First-principles data

We ran DFT-LDA on B2 NiAl(1 1 0) in Pm-3m (10.2 Å slab) (remark: doubtful: it includes the strain energy of another functional's geometry) and found that its specific surface energy is 2.00 J/m^2.
We ran DFT (PBE) on ScInN2(1 0 0) in C2/m (13.6 Å slab) (remark: doubtful: it includes the strain energy of another functional's geometry) and found that its specific surface energy is 0.74 J/m^2.